Calculated properties

formula	case	method	remark	result
reaction Al(N(CH3)2)2Cl* → Al(N(CH3)2)Cl* + N(CH3)2* on Al-terminated D023-ZrAl3(110)	-	harmonic transition-state theory on r2SCAN+rVV10//rev-vdW-DF2	the same calculation in rev-vdW-DF2 missed its lab check on barriers	log₁₀ of the forward rate constant kf (s⁻¹) at 200 °C 5.8; log₁₀ of the forward rate constant kf (s⁻¹) at 300 °C 7.1; log₁₀ of the forward rate constant kf (s⁻¹) at 400 °C 8.0; log10 kb (s⁻¹ per site, unit coverages) at 300 °C 3.6; log10 of the reactive sticking coefficient at 300 °C 0.0
the reaction Al(CH2CHCH2)I2* → AlI2* + CH2CHCH2* on Al-terminated Ni2Al3(10-11)	-	harmonic transition-state theory on rev-vdW-DF2	this method missed its lab check on barriers; the barrier may be too low, as DFT didn't follow the whole path	log₁₀ of the forward rate constant kf (s⁻¹) at 200 °C 4.7; log₁₀ of the forward rate constant kf (s⁻¹) at 300 °C 6.1; log₁₀ of the forward rate constant kf (s⁻¹) at 400 °C 7.1; log10 kb (s⁻¹ per site, unit coverages) at 300 °C 5.5; log10 of the reactive sticking coefficient at 300 °C 0.0
the reaction Ni(CH2CHCH2)2* → Ni(CH2CHCH2)* + CH2CHCH2* on Si-terminated NiSi2(111) precovered with 15.6 Si per nm²	1.15 nm² cell	harmonic transition-state theory on r2SCAN+rVV10//rev-vdW-DF2	the same calculation in rev-vdW-DF2 missed its lab check on clean surfaces' barriers; may be too fast, as any rise to the separated fragments isn't counted	log₁₀ of the forward rate constant kf (s⁻¹) at 200 °C 12.1; log₁₀ of the forward rate constant kf (s⁻¹) at 300 °C 12.3; log₁₀ of the forward rate constant kf (s⁻¹) at 400 °C 12.4; log10 of the reactive sticking coefficient at 300 °C 0.0
the reaction SiBrCl2* → SiBrCl* + Cl* on Mo/Si-terminated tetragonal MoSi2(110)	-	harmonic transition-state theory on rev-vdW-DF2	this method missed its lab check on barriers	log₁₀ of the forward rate constant kf (s⁻¹) at 200 °C 11.4; log₁₀ of the forward rate constant kf (s⁻¹) at 300 °C 11.6; log₁₀ of the forward rate constant kf (s⁻¹) at 400 °C 11.8; log10 kb (s⁻¹ per site, unit coverages) at 300 °C 10.5
reaction HF* → F* + H* on Al/Cu-terminated θ-CuAl2(101)	-	harmonic transition-state theory on RPBE//rev-vdW-DF2	-	log₁₀ of the forward rate constant kf (s⁻¹) at 200 °C 11.5; log₁₀ of the forward rate constant kf (s⁻¹) at 300 °C 11.5; log₁₀ of the forward rate constant kf (s⁻¹) at 400 °C 11.5; log10 kb (s⁻¹ per site, unit coverages) at 300 °C -0.8; log10 of the reactive sticking coefficient at 300 °C -2.2
formation of CH₃CH(CH₃)O* and H* from CH₃CH(CH₃)OH* on the Mo(110) slab with Cp preadsorbed at a surface density of 2.3 nm⁻²	cell cross-section 1.75 nm^2	harmonic transition-state theory on RPBE//rev-vdW-DF2	may be too fast, as any rise to the separated fragments isn't counted; the reactant is unbound in this method, so this means little	log₁₀ of the forward rate constant kf (s⁻¹) at 200 °C 11.6; log₁₀ of the forward rate constant kf (s⁻¹) at 300 °C 11.9; log₁₀ of the forward rate constant kf (s⁻¹) at 400 °C 12.0
Si₂H₆(ads) → SiH₃SiH₂(ads) + H(ads) on Si-terminated PtSi(011), axes b < a < c, at an Si precoverage of 15.8 nm⁻²	cell cross-section 1.58 nm^2	harmonic transition-state theory on r2SCAN+rVV10//rev-vdW-DF2	the same calculation in rev-vdW-DF2 missed its lab check on clean surfaces' barriers; the search may have missed a lower arrangement of the layer	log₁₀ of the forward rate constant kf (s⁻¹) at 200 °C 4.9; log₁₀ of the forward rate constant kf (s⁻¹) at 300 °C 6.0; log₁₀ of the forward rate constant kf (s⁻¹) at 400 °C 6.8; log10 of the reactive sticking coefficient at 300 °C -5.6
the reaction Si3H8* → SiH3SiHSiH3* + H* on Si-terminated IrSi(011) (axes b < a < c) precovered with 2.5 CH2CHCH2 per nm²	1.57 nm² cell	harmonic transition-state theory on rev-vdW-DF2	this method missed its lab check on clean surfaces' barriers; it may split as it lands; the layer rearranges into a higher form than its reference, and a lower one may exist	log₁₀ of the forward rate constant kf (s⁻¹) at 200 °C 3.8; log₁₀ of the forward rate constant kf (s⁻¹) at 300 °C 5.2; log₁₀ of the forward rate constant kf (s⁻¹) at 400 °C 6.2
the reaction RuCp2* → Ru(Cp)* + (Cp)* on Ru(10-15) precovered with 8.9 CO per nm²	1.69 nm² cell	harmonic transition-state theory on RPBE//rev-vdW-DF2	an adsorbate's ring lies on the surface, and has nearly left its metal; the saddle has no imaginary mode on a rigid slab; may be too fast, as any rise to the separated fragments isn't counted; the reactant is unbound in this method, so this means little	log₁₀ of the forward rate constant kf (s⁻¹) at 200 °C 0.5; log₁₀ of the forward rate constant kf (s⁻¹) at 300 °C 2.6; log₁₀ of the forward rate constant kf (s⁻¹) at 400 °C 4.1
the reaction Hf(NH3)Br4* → HfBr4* + NH3* on Hf/N-terminated HfN(100)	-	harmonic transition-state theory on r2SCAN+rVV10//rev-vdW-DF2	the same calculation in rev-vdW-DF2 missed its lab check on barriers; a stray imaginary mode, so a lower structure may lie near; no saddle was found on the path	log₁₀ of the forward rate constant kf (s⁻¹) at 200 °C 4.5; log₁₀ of the forward rate constant kf (s⁻¹) at 300 °C 6.7; log₁₀ of the forward rate constant kf (s⁻¹) at 400 °C 8.3; log10 kb (s⁻¹ per site, unit coverages) at 300 °C 6.9
N(CH₃)₂ elimination from Al(N(CH₃)₂)3* to Al(N(CH₃)₂)2* + N(CH₃)₂* on Al/Sc-terminated Al₃Sc(111) with a Br precoverage of 7.9 per nm²	cell cross-section 2.03 nm^2	harmonic transition-state theory on rev-vdW-DF2	this method missed its lab check on clean surfaces' barriers; the surface itself rearranges; the layer rearranges into a higher form than its reference, and a lower one may exist; only an estimate, as no saddle converged; may be too fast, as any rise to the separated fragments isn't counted	log₁₀ of the forward rate constant kf (s⁻¹) at 200 °C -10.4; log₁₀ of the forward rate constant kf (s⁻¹) at 300 °C -6.7; log₁₀ of the forward rate constant kf (s⁻¹) at 400 °C -4.1; log10 of the unblocked reaction probability per gas-surface encounter at 300 °C (no blocking by the layer) -17.8
reaction Ta(N(CH3)2)4(NH3)* → Ta(HN(CH3)2)(N(CH3)2)3(NH2)* on N-terminated ε-TaN(10-11)	-	harmonic transition-state theory on RPBE//rev-vdW-DF2	a reactant or product has no intact minimum; further bonds break past the saddle	log₁₀ of the forward rate constant kf (s⁻¹) at 200 °C 4.9; log₁₀ of the forward rate constant kf (s⁻¹) at 300 °C 6.1; log₁₀ of the forward rate constant kf (s⁻¹) at 400 °C 7.0